Calculated properties

When Li₂Mn₂(SO₄)₃ [I4̄] (element: Li) is calculated with r2SCAN+U, the calculated bandgap after full lithium extraction is 1.94 eV.
We ran r2SCAN+U on LiNiFeV₂O₈ [P1̄] (element: Li) and found that its calculated bandgap after full lithium extraction is 0.80 eV.
When LiCoP₃O₉ [P2₁] (element: Li) is calculated with r2SCAN+U, the calculated bandgap after full lithium extraction is 1.12 eV.